Calculated properties

HSEsol predicts that a (100) film of ordered Hg0.5Zn0.5Se (~11 Å slab cut parallel to {10-10} of the hexagonal parent structure, with S occupying the outermost Se sites) has a calculated energy gap of 1.77 eV.